Calculated properties

amorphous multicomponent oxide with In, Ga and Zn cations in a mole ratio of 4:2:3, O atom (neighbours Ga at 1.89 Å (which has 4 O), Zn at 1.98 Å (4 O), Zn at 2.01 Å (4 O), Zn at 2.03 Å (5 O)), defect-free, melt-quenched sample 2, broadened by 1 eV, energy scale aligned to the experimental peak of ZnO
functional: r2SCAN with a full core hole
remark: not checked against measurements; a learned potential made the glass
O K-edge absorption cross section at the 1st of 2 peaks: 1.04 Mb
X-ray absorption cross-section σ at the 2nd of 2 O K-edge peaks: 0.91 Mb